Simulation summary

Task: estimate the RPBE//r2SCAN+rVV10 result for the etch step (*O)3Si(CH3) + HCl(g) → (*O)3SiCl + CH4(g) (HCl replacing CH3) on α-cristobalite SiO2(101) with 4.9 single silanols per nm² (1.63 nm² cell) (remark: not checked against measurements).
Answer: adsorption energy before reaction (negative if bound) -0.11 eV